DFT results

Formula; System; Theory; Remark; Energy of the final state relative to the neutral dangling bond alone and HCl in the gas [eV]
Ge dangling bond bonded to two Si atoms and one Ge atom near the interface between SiO2 and fully relaxed Si0.5Ge0.5(001); 0.9 Å into the Si0.5Ge0.5 from interface 1, total charge 0, reaction: Ge• + HCl → Ge-Cl + H; r2SCAN; "one path at one site in one model; the released atom ends up bonded, not free; an end point may not be fully relaxed; the path dips below its end; the products have a lower arrangement; not checked against measurements"; 0.46
a Si dangling bond (backed by two Si and one O) near the interface of HfSiO4 on Si(001); 0.7 Å into the Si from interface 1, the upper (001) face of Si against HfSiO4, total charge 0, reaction: among the atoms of Si• + HCl, a step that breaks O-Hf and O-H and forms Si-H and Si-Cl; RPBE; "one path at one site in one model; not checked against measurements"; 0.63
silicon dangling bond back-bonded to three carbon atoms near the interface of Al2O3 with the (0001) face of 4H-SiC; 0.8 Å into the 4H-SiC from interface 1, the Si face, (0001), of 4H-SiC against Al2O3, total charge 0, reaction: Si• + HCl → Si-Cl + H; HISS; "one path at one site in one model; the path dips below its end; not checked against measurements"; 0.31